When randomly placed Nb atoms on Sc sites in Al3Sc (space group Pm-3m) (Sc-site fraction 48%, overall site fraction 12.0/100, no phonons, direction-averaged) is calculated with PBEsol + Kubo-Greenwood, the ρ_res is 43.0 μΩ cm and the concentration-normalised residual resistivity of the defects is 3.6 μΩ cm per % of sites.